DFT results

HSE06 run on SbInSe3 (R3c) finished: formation energy from the elements = -0.38 eV/atom